First-principles data

monoclinic hafnia [P2₁/c], W_Hf center, growth conditions chosen to minimise the dopant's formation energy, chemical potentials of 0 eV (W) and -5.11 eV (Hf) referenced to the elements / r²SCAN with HSE06 band edges (remark: not checked against measurements) / formation energy (charge +2, Fermi level at VBM) -5.11 eV / formation energy (charge +1, Fermi level at VBM) -2.34 eV / formation energy (charge 0, Fermi level at VBM) 0.98 eV / formation energy (charge -1, Fermi level at VBM) 6.01 eV / formation energy (charge -2, Fermi level at VBM) 11.28 eV / formation energy ΔEf with the Fermi level at the center of the bandgap 0.50 eV
ordered In₀.₁₂₅Al₀.₈₇₅N [Cm], K_In center, ordered alloy, μ(K) = -1.32 eV, μ(In) = 0 eV, with μ = 0 for each pure element / r²SCAN with HSE06 band edges + a polaron self-interaction correction (remark: not converged with the cell's size; not checked against measurements) / formation energy (charge -1, Fermi level at VBM) 9.02 eV / formation energy ΔEf with the Fermi level at the center of the bandgap 6.75 eV
2H-molybdenum ditelluride [P6₃/mmc], Si_Te center, growth conditions chosen to minimise the dopant's formation energy, chemical potentials of -0.59 eV (Si) and -0.3 eV (Te) referenced to the elements / r²SCAN+rVV10 with HSE06 band edges (remark: a lower state may be missing; not checked against measurements) / formation energy (charge -1, Fermi level at VBM) 2.92 eV
ordered Sc₀.₁₂₅Al₀.₈₇₅N [Cm], As_N center, ordered alloy, Wyckoff position 2a, neighbors: 4 Al, mean distance 1.94 Å, optimal growth conditions for incorporation on this site, element-referenced chemical potentials As: 0 eV, N: -1.17 eV / r²SCAN with HSE06 band edges (remark: not converged with the cell's size; the host itself is unstable; the chemical potentials are unsure; not checked against measurements) / formation energy (charge -1, Fermi level at VBM) 8.49 eV
tetragonal perovskite BTO, Ta_Ti center, growth conditions chosen to minimise the dopant's formation energy, chemical potentials of 0 eV (Ta) and -0.64 eV (Ti) referenced to the elements / r²SCAN with HSE06 band edges (remark: the perfect host is probably unstable at 0 K; not checked against measurements) / formation energy (charge +1, Fermi level at VBM) -3.17 eV / formation energy ΔEf with the Fermi level at the center of the bandgap -1.52 eV
ZrO2 [P42/nmc], Nb on Zr's site, in the growth that favours it most, with chemical potentials relative to the elements of -0.85 eV for Nb and -3.63 eV for Zr / r²SCAN with HSE06 band edges (remark: not checked against measurements) / formation energy (charge +1, Fermi level at VBM) -3.68 eV / formation energy (charge 0, Fermi level at VBM) 0.56 eV / formation energy (charge -1, Fermi level at VBM) 5.21 eV / formation energy ΔEf with the Fermi level at the center of the bandgap -0.83 eV
zinc-blende cadmium sulphide [F4̄3m], Bᵢ center, growth conditions chosen to minimise the dopant's formation energy, B chemical potential -0.1 eV referenced to the element / r²SCAN with HSE06 band edges (remark: a lower state may be missing; not checked against measurements) / formation energy (charge +1, Fermi level at VBM) 1.79 eV / formation energy (charge 0, Fermi level at VBM) 3.84 eV / formation energy (charge -1, Fermi level at VBM) 6.34 eV
Cu2O [Pn-3m], Y on Cu's site, in the growth that favours it most, with chemical potentials relative to the elements of -7.33 eV for Y and 0 eV for Cu / r²SCAN with HSE06 band edges (remark: not converged with the cell's size; not checked against measurements) / formation energy (charge +2, Fermi level at VBM) 1.97 eV / formation energy ΔEf with the Fermi level at the center of the bandgap 4.00 eV
romarchite (stannous oxide), F_O center, growth conditions chosen to minimise the dopant's formation energy, chemical potentials of -3.67 eV (F) and -2.93 eV (O) referenced to the elements / r²SCAN+rVV10 with HSE06 band edges (remark: an unsure finite-size correction; not checked against measurements) / formation energy (charge +1, Fermi level at VBM) 0.28 eV / formation energy ΔEf with the Fermi level at the center of the bandgap 0.42 eV
zinc-blende boron arsenide, Tiᵢ center, growth conditions chosen to minimise the dopant's formation energy, Ti chemical potential -2.88 eV referenced to the element / r²SCAN with HSE06 band edges (remark: a lower state may be missing; the defect may not keep this charge in a larger cell; an unsure finite-size correction; not checked against measurements) / formation energy (charge +3, Fermi level at VBM) 5.80 eV
Ta3N5 [Cmcm], Mg on Ta's site, on the 8f site with 6 N neighbours at a mean 2.09 Å, with chemical potentials relative to the elements of -1.96 eV for Mg and -1.68 eV for Ta / r²SCAN with HSE06 band edges (remark: not checked against measurements) / formation energy (charge +1, Fermi level at VBM) 3.71 eV / formation energy (charge 0, Fermi level at VBM) 4.63 eV / formation energy (charge -2, Fermi level at VBM) 7.13 eV / formation energy (charge -3, Fermi level at VBM) 7.72 eV / formation energy ΔEf with the Fermi level at the center of the bandgap 4.32 eV
α-gallium(III) oxide, Asᵢ center, growth conditions chosen to minimise the dopant's formation energy, As chemical potential 0 eV referenced to the element / r²SCAN with HSE06 band edges + a hydrogenic model with r²SCAN's band mass (remark: a lower state may be missing; not checked against measurements) / formation energy (charge 0, Fermi level at VBM) 7.84 eV
YAG (Y3Al5O12) [Ia-3d], interstitial W, with the pure elements as reservoirs / DFT-HSE06 (remark: a lower state may be missing; an unsure finite-size correction; a hybrid suits this metal reservoir poorly; not checked against measurements) / formation energy (charge +6, Fermi level at VBM) -9.36 eV
wurtzite ZnO [P63mc], Hf on Zn's site, in the growth that favours it most, with chemical potentials relative to the elements of -4.84 eV for Hf and 0 eV for Zn / r²SCAN with HSE06 band edges (remark: not checked against measurements) / formation energy (charge +2, Fermi level at VBM) -3.29 eV / formation energy ΔEf with the Fermi level at the center of the bandgap -0.75 eV
h-boron nitride [P6₃/mmc], vanadium substitutional on B, growth conditions chosen to minimise the dopant's formation energy, chemical potentials of -0.96 eV (V) and -0.9 eV (B) referenced to the elements / r²SCAN+rVV10 with HSE06 band edges (remark: not converged with the cell's size; not checked against measurements) / formation energy (charge +1, Fermi level at VBM) 1.82 eV / formation energy (charge 0, Fermi level at VBM) 4.05 eV / formation energy (charge -1, Fermi level at VBM) 8.54 eV / formation energy (charge -2, Fermi level at VBM) 14.14 eV / formation energy ΔEf with the Fermi level at the center of the bandgap 4.05 eV
hexagonal lanthana [P3̄m1], Agᵢ center, growth conditions chosen to minimise the dopant's formation energy, Ag chemical potential 0 eV referenced to the element / r²SCAN with HSE06 band edges (remark: a lower state may be missing; not checked against measurements) / formation energy (charge +3, Fermi level at VBM) -1.19 eV / formation energy (charge +2, Fermi level at VBM) -0.40 eV / formation energy (charge +1, Fermi level at VBM) 0.63 eV / formation energy (charge 0, Fermi level at VBM) 5.01 eV / formation energy (charge -1, Fermi level at VBM) 8.64 eV / formation energy ΔEf with the Fermi level at the center of the bandgap 3.27 eV
Si2ON2 [Cmc21], Hf on Si's site, in the growth that favours it most, with chemical potentials relative to the elements of -2.08 eV for Hf and 0 eV for Si / r²SCAN with HSE06 band edges + a polaron self-interaction correction (remark: not converged with the cell's size; not checked against measurements) / formation energy (charge +1, Fermi level at VBM) 1.84 eV
cadmoselite (cadmium selenide), W_Cd center, growth conditions chosen to minimise the dopant's formation energy, chemical potentials of 0 eV (W) and -0.53 eV (Cd) referenced to the elements / r²SCAN+rVV10 with HSE06 band edges (remark: not checked against measurements) / formation energy (charge +2, Fermi level at VBM) 0.91 eV / formation energy (charge +1, Fermi level at VBM) 2.24 eV / formation energy ΔEf with the Fermi level at the center of the bandgap 2.49 eV
ordered Hf₀.₅Zr₀.₅O₂ [P1̄], N_O center, ordered alloy, Wyckoff 2i, site environment 1 Hf + 2 Zr + 1 O, d_avg = 2.20 Å, optimal growth for incorporation on this site, Δμ(N) = -1.03 eV and Δμ(O) = -4.13 eV vs. the pure elements / r²SCAN with HSE06 band edges (remark: an unsure finite-size correction; not checked against measurements) / formation energy (charge +5, Fermi level at VBM) -4.02 eV / formation energy (charge +4, Fermi level at VBM) -3.39 eV
ordered In₀.₇₅Al₀.₂₅As [P4̄3m], P_Al center, atomically ordered alloy, growth limit most favourable to defect formation, phosphorus and aluminum chemical potentials of -0.24 and -1.22 eV, respectively, measured from the elements / r²SCAN+rVV10 with HSE06 band edges (remark: not checked against measurements) / formation energy (charge +2, Fermi level at VBM) 0.68 eV / formation energy (charge +1, Fermi level at VBM) 1.26 eV / formation energy (charge 0, Fermi level at VBM) 2.15 eV / formation energy (charge -1, Fermi level at VBM) 3.65 eV / formation energy ΔEf with the Fermi level at the center of the bandgap 1.71 eV
As2Se3 [C2/m], interstitial Ni, in the growth that favours it most, with chemical potentials relative to the elements of -0.79 eV for Ni / r²SCAN+rVV10 with HSE06 band edges (remark: a lower state may be missing; the defect may not keep this charge in a larger cell; not checked against measurements) / formation energy (charge +3, Fermi level at VBM) 0.57 eV
4H-silicon carbide, P_Si center, Wyckoff site 2a, coordination number 4 with C ligands, mean distance 1.88 Å, optimal growth conditions for this dopant, elemental-referenced chemical potentials 0 eV (P) and -0.59 eV (Si) / r²SCAN with HSE06 band edges + a hydrogenic model with r²SCAN's band mass (remark: not checked against measurements) / formation energy (charge 0, Fermi level at VBM) 1.75 eV
Dy2O3 [Ia-3], C on Dy's site, on the 24d site with 6 O neighbours at a mean 2.28 Å, in the growth that favours it most, with chemical potentials relative to the elements of 0 eV for C and -5.59 eV for Dy / r²SCAN with HSE06 band edges (remark: the guest's 4f shell is frozen; not checked against measurements) / formation energy (charge +1, Fermi level at VBM) 0.45 eV / formation energy (charge 0, Fermi level at VBM) 4.85 eV / formation energy (charge -1, Fermi level at VBM) 7.55 eV / formation energy (charge -2, Fermi level at VBM) 12.57 eV / formation energy (charge -3, Fermi level at VBM) 17.64 eV / formation energy ΔEf with the Fermi level at the center of the bandgap 3.18 eV
rutile TiO2 [P42/mnm], Ru on Ti's site, in the growth that favours it most, with chemical potentials relative to the elements of 0 eV for Ru and -6.37 eV for Ti / r²SCAN with HSE06 band edges (remark: not checked against measurements) / formation energy (charge +4, Fermi level at VBM) -3.33 eV / formation energy (charge +3, Fermi level at VBM) -2.90 eV / formation energy (charge +2, Fermi level at VBM) -2.17 eV / formation energy (charge +1, Fermi level at VBM) -1.40 eV / formation energy (charge 0, Fermi level at VBM) 0.34 eV / formation energy (charge -1, Fermi level at VBM) 2.49 eV